With PBEsol, we obtain for a neutral oxygen-site vacancy (VO) in anatase-type ZrO2 (I41/amd) (30-atom cell) an average displacement of first-nearest-neighbor atoms away from the defect site of 0.004 Å and a maximum atomic displacement in the host lattice of 0.053 Å.

Calculations on a neutral cesium-on-rubidium antisite defect (CsRb) in tetragonal Cs2RbI3 (I4/mmm) (30-atom cell) with PBEsol yield an average displacement of first-nearest-neighbor atoms away from the defect site of 0.086 Å and a maximum atomic displacement in the host lattice of 0.098 Å.

With PBE+D3(BJ), we obtain for a neutral titanium-site vacancy (VTi) in trigonal TiPt2Se6 (P-3m1) (36-atom cell) an average displacement of first-nearest-neighbor atoms away from the defect site of -0.017 Å and a maximum atomic displacement in the host lattice of 0.143 Å.

With PBEsol, we obtain for a neutral gold-on-hafnium antisite defect (AuHf) (next to 2 Ag, 9 Al, 1 Au and 4 Hf) in monoclinic Hf4AuAgAl6 (C2/m) (36-atom cell) an average displacement of first-nearest-neighbor atoms away from the defect site of 0.016 Å and a maximum atomic displacement in the host lattice of 0.150 Å.

Calculations on a neutral Y vacancy in LaYO3 (P3m1) (30-atom cell) with r2SCAN yield an average displacement of first-nearest-neighbor atoms away from the defect site of 0.140 Å and a maximum atomic displacement in the host lattice of 0.466 Å.

With PBE, we obtain for a neutral iron-on-manganese antisite defect (Fe_Mn) in tetragonal V2MnFe (P4/mmm) (32-atom cell) an average displacement of first-nearest-neighbor atoms away from the defect site of 0.011 Å and a maximum atomic displacement in the host lattice of 0.011 Å.

With PBEsol, we obtain for a neutral cobalt-site vacancy (VCo) (site 2 of 2) in hexagonal TaMoCo6 (P-6m2) (24-atom cell) an average displacement of first-nearest-neighbor atoms away from the defect site of -0.015 Å and a maximum atomic displacement in the host lattice of 0.105 Å.

Calculations on a neutral cobalt-on-iron antisite defect (CoFe) in tetragonal FeCo3 (P4/mmm) (32-atom cell) with PBEsol yield an average displacement of first-nearest-neighbor atoms away from the defect site of -0.016 Å and a maximum atomic displacement in the host lattice of 0.026 Å.

Calculations on a neutral indium-on-antimony antisite defect (InSb) in tetragonal ordered In0.5Al0.5Sb (P-4m2) (32-atom cell) with PBEsol yield an average displacement of first-nearest-neighbor atoms away from the defect site of -0.037 Å and a maximum atomic displacement in the host lattice of 0.222 Å.

Calculations on a neutral indium-on-antimony antisite defect (InSb) in trigonal InAlNSb (P3m1) (36-atom cell) with PBEsol yield an average displacement of first-nearest-neighbor atoms away from the defect site of 0.001 Å and a maximum atomic displacement in the host lattice of 0.132 Å.

Calculations on a neutral palladium-on-cobalt antisite defect (PdCo) in L12 CoPd3 (32-atom cell) with PBE yield an average displacement of first-nearest-neighbor atoms away from the defect site of 0.041 Å and a maximum atomic displacement in the host lattice of 0.041 Å.

With PBE, we obtain for a neutral phosphorus-on-gallium antisite defect (PGa) (site 2 of 2) in monoclinic Ga2Al2BP5 (Cm) (30-atom cell) an average displacement of first-nearest-neighbor atoms away from the defect site of 0.026 Å and a maximum atomic displacement in the host lattice of 0.217 Å.

Calculations on a neutral titanium-site vacancy (VTi) (site 1 of 2) in orthorhombic ordered Hf0.25Ti0.75O2 (Cmmm) (24-atom cell) with PBEsol yield an average displacement of first-nearest-neighbor atoms away from the defect site of 0.186 Å and a maximum atomic displacement in the host lattice of 0.309 Å.

Calculations on a neutral As vacancy in AuCoAs2 (P-3m1) (36-atom cell) with PBE yield an average displacement of first-nearest-neighbor atoms away from the defect site of 0.119 Å and a maximum atomic displacement in the host lattice of 0.261 Å.

Calculations on a neutral Ta-on-V antisite in VTaC2 (I41/amd) (32-atom cell) with PBEsol yield an average displacement of first-nearest-neighbor atoms away from the defect site of 0.038 Å and a maximum atomic displacement in the host lattice of 0.090 Å.

With PBE, we obtain for a neutral oxygen-site vacancy (VO) in stishovite (SiO2) (under -3.6% of biaxial strain in the (001) plane, 24-atom cell) an average displacement of first-nearest-neighbor atoms away from the defect site of -0.088 Å and a maximum atomic displacement in the host lattice of 0.154 Å.

With PBE, we obtain for a neutral titanium-site vacancy (VTi) in orthorhombic ordered Zr0.5Ti0.5N (Pmmn) (32-atom cell) an average displacement of first-nearest-neighbor atoms away from the defect site of 0.074 Å and a maximum atomic displacement in the host lattice of 0.100 Å.

With PBEsol, we obtain for a neutral aluminum-on-gallium antisite defect (AlGa) in tetragonal ordered Ga0.5Al0.5Sb (P-4m2) (32-atom cell) an average displacement of first-nearest-neighbor atoms away from the defect site of 0.015 Å and a maximum atomic displacement in the host lattice of 0.016 Å.

Calculations on a neutral Sn vacancy in Pt2CdSn (P-6m2) (32-atom cell) with PBE yield an average displacement of first-nearest-neighbor atoms away from the defect site of 0.038 Å and a maximum atomic displacement in the host lattice of 0.063 Å.

With PBE+D3(BJ), we obtain for a neutral Ga vacancy in InGaSSe (P-3m1) (32-atom cell) an average displacement of first-nearest-neighbor atoms away from the defect site of -0.512 Å and a maximum atomic displacement in the host lattice of 1.207 Å.

Calculations on a neutral oxygen-site vacancy (VO) (site 1 of 2) in orthorhombic BaZrO3 (Cmmm) (under +1.2% of biaxial strain in the (110) plane, 30-atom cell) with PBE yield an average displacement of first-nearest-neighbor atoms away from the defect site of 0.036 Å and a maximum atomic displacement in the host lattice of 0.062 Å.

Calculations on a neutral carbon-site vacancy (VC) in rhombohedral Ti2CN (R-3m) (28-atom cell) with PBE yield an average displacement of first-nearest-neighbor atoms away from the defect site of 0.111 Å and a maximum atomic displacement in the host lattice of 0.114 Å.

With PBEsol, we obtain for a neutral N vacancy (site 2 of 3) in Hf2Ti6CN7 (I4/mmm) (32-atom cell) an average displacement of first-nearest-neighbor atoms away from the defect site of 0.042 Å and a maximum atomic displacement in the host lattice of 0.070 Å.

Calculations on a neutral titanium-site vacancy (VTi) in hexagonal Sc2AgTiN4 (P-6m2) (32-atom cell) with PBEsol yield an average displacement of first-nearest-neighbor atoms away from the defect site of 0.346 Å and a maximum atomic displacement in the host lattice of 0.515 Å.